First-principles data

Within r2SCAN+rVV10, the etch step (*Si)2(*SiCl)Si• + COF2(g) → (*Si)2(*SiCl)SiF + COF(g) (the dangling bond taking F from COF2) on Si(100)-(2×1), with one Cl on each dimer atom (1.18 nm² cell) is found to have a Si-F distance at the transition state (a bond that the reaction forms) of 1.99 Å, a fluorine–carbon separation in the transition state for the bond that breaks of 1.63 Å and a TS imaginary frequency (lower bound) of 707 cm⁻¹.
The etch step (*O)3SiH + HF(g) + HF(g) → (*O)2SiHF + *OH + HF(g) (HF breaking the Si-O back bond, with a second HF as the proton's relay) on α-cristobalite SiO2(101) with 4.9 Si-H per nm² (1.63 nm² cell) was studied in r2SCAN+rVV10, where its Si-F distance at the transition state (a bond that the reaction forms) equals 1.94 Å, its F-H distance at the transition state (a bond that the reaction forms) equals 1.11 Å, its O-H distance at the transition state (a bond that the reaction forms) equals 1.10 Å, its F-H distance at the transition state (a bond that the reaction breaks, shorter of two) equals 1.17 Å, its F-H distance at the transition state (a bond that the reaction breaks, longer of two) equals 1.29 Å and its silicon–oxygen separation in the transition state for the bond that breaks equals 1.77 Å.